Simulation summary

HSE06 hybrid DFT gives Sb incorporated on the Se sublattice (SbSe) in ordered InSe0.5S0.5 (P-6m2) (25% Sb-doped) a calculated gap between filled and empty levels of 0.000 eV.
B3LYP gives O incorporated on the Cl sublattice (OCl) in rock-salt potassium chloride (1/16 substitution) a calculated gap between filled and empty levels of 3.493 eV, a net spin moment of the cell of 1 μB and a largest spin moment on one atom of 0.738 μB.
r2SCAN meta-GGA predicts that Se incorporated on the P sublattice (SeP) (next to 4 In) in In3Al3P2Sb4 (P3m1) (1/6 substitution) has a calculated gap between filled and empty levels of 0.000 eV.
HSEsol gives Fe incorporated on the Hf sublattice (FeHf) in BaHfO2S (P4mm) (1/8 substitution) a calculated gap between filled and empty levels of 1.076 eV, a net spin moment of the cell of 4 μB and a largest spin moment on one atom of 3.197 μB.
DFT (PBEsol) gives HfZr2Se6 (P-3m1) a calculated gap between filled and empty levels of 0.038 eV.
HSE06+D3(BJ)-ATM predicts that a neutral vacancy on the Ti sublattice (VTi) in TiPtSi (titanium platinum silicide) (Pnma) (24-atom host supercell) has a calculated gap between filled and empty levels of 0.000 eV.
SCAN gives InGaAsSb (P3m1) a calculated gap between filled and empty levels of 0.000 eV.
HSEsol gives Ge incorporated on the Sb sublattice (GeSb) (site 1 of 2) in Y4Sb2S3 (P-6m2) (25% Ge-doped) (remark: doubtful: the step to a band edge, which was taken from another method's bands, may not hold here) a calculated gap between filled and empty levels of 0.000 eV.
vdW-DF-cx gives PtSSe (P3m1) a calculated gap between filled and empty levels of 0.037 eV.
HSEsol predicts that a neutral vacancy on the Hf sublattice (VHf) (site 2 of 2) in ordered Hf0.75Zr0.25Se2 (C2/m) (24-atom host supercell) (remark: doubtful: the step to a band edge, which was taken from another method's bands, may not hold here) has a calculated gap between filled and empty levels of 0.000 eV.
DFT-LDA gives Sb incorporated on the W sublattice (SbW) in WSiO4 (I-4m2) (1/4 substitution) a calculated gap between filled and empty levels of 0.057 eV.
r2SCAN+rVV10 predicts that TiSn2Se6 (titanium tin selenide) (P-3m1) has a calculated gap between filled and empty levels of 0.115 eV.
DFT (PBEsol) gives a neutral vacancy on the Si sublattice (VSi) (site 7 of 9) in ordered Ge0.25Si0.75 (P3m1) (48-atom host supercell) a calculated gap between filled and empty levels of 0.000 eV.
LAK gives neutral antisite Si on the Pt sublattice (SiPt) in HfPtSi (hafnium platinum silicide) (Pnma) (24-atom host supercell) a calculated gap between filled and empty levels of 0.000 eV.
DFT (PBE) gives a neutral vacancy on the W sublattice (VW) (site 2 of 3) in ordered W0.75Mo0.25O3 (P4) (32-atom host supercell) a calculated gap between filled and empty levels of 0.000 eV and a calculated widest gap near the Fermi level of 0.269 eV.
PBE+D4 gives Bi incorporated on the Te sublattice (BiTe) in In4TeSeS2 (P3m1) (at a (0001) biaxial strain of -1.5% (ordered structure's axes), site fraction 1/4) (remark: doubtful: the moment doesn't fit the electron count, so bands are partly filled on this k-mesh) a calculated gap between filled and empty levels of 0.000 eV.
DFT (PBE) predicts that a neutral In-on-Ga antisite in InGaAlAs3 (P3m1) (24-atom cell) has a calculated gap between filled and empty levels of 0.151 eV.
rVV10 predicts that a neutral vacancy on the Se sublattice (VSe) (site 2 of 2) in Mo2S2SeTe (P3m1) (36-atom host supercell) has a calculated gap between filled and empty levels of 0.000 eV.
r2SCAN meta-GGA gives C incorporated on the N sublattice (CN) (next to 4 Sc and 2 Y) in YSc2N3 (yttrium scandium nitride) (Cmcm) (8.33% C-doped) a calculated gap between filled and empty levels of 0.000 eV.
DFT (PBE) gives a neutral vacancy on the Ge sublattice (VGe) (site 6 of 11) in Ge11Si (P3m1) (48-atom host supercell) (remark: doubtful: the moment doesn't fit the electron count, so bands are partly filled on this k-mesh) a calculated gap between filled and empty levels of 0.000 eV.
DFT-LDA gives neutral antisite Bi on the In sublattice (BiIn) (next to 1 Bi and 3 P) in In2Al2P3Bi (Pm) (32-atom host supercell) a calculated gap between filled and empty levels of 0.156 eV.
PBE+D3 predicts that N substituting for O (site 3 of 8) in CdZn3O4 (P3m1) (1 in 24) (remark: doubtful: the moment doesn't fit the electron count, so bands are partly filled on this k-mesh) has a calculated gap between filled and empty levels of 0.000 eV.
PBEsol0 predicts that I incorporated on the Se sublattice (ISe) in Na3AsSe3 (P213) (1/12 substitution) has a calculated gap between filled and empty levels of 2.037 eV, a net spin moment of the cell of 1 μB and a largest spin moment on one atom of 0.334 μB.
vdW-DF-C09 gives Ta incorporated on the W sublattice (TaW) in ordered W0.5Mo0.5S2 (P-6m2) (1/4 substitution) a calculated gap between filled and empty levels of 0.000 eV.